Simulation summary

Al2Te3 [R3] by r2SCAN+rVV10 => formation energy -0.47 eV per atom [experimental value: Al2Te3 (phase not stated): formation enthalpy -319 kJ/mol]
C10H8N2O [No. 2] by r2SCAN+rVV10 => formation energy -0.01 eV per atom
D023 Ag3Mg by r²SCAN => formation energy -0.13 eV per atom
In7Ga2Bi2 [C2/m] by r²SCAN => formation energy 0.08 eV per atom
Pt3Rh8 [No. 12] by r²SCAN => formation energy -0.02 eV per atom
Mg2Ir5CuB2 [P4/mbm] by r²SCAN => formation energy -0.42 eV per atom
CaO6Se2Tl2 [No. 12] by r2SCAN+rVV10 => formation energy -1.42 eV per atom
SrAcZn2 [Fm-3m] by r²SCAN => formation energy -0.24 eV per atom
CoSnU [No. 189] by r²SCAN => formation energy -0.21 eV per atom
K4Nb3O12U [No. 229] by r2SCAN+U => formation energy -2.91 eV per atom
S2Se3Y4 [No. 12] by r2SCAN+rVV10 => formation energy -2.23 eV per atom
Ga3Sn4 [No. 12] by r²SCAN => formation energy 0.15 eV per atom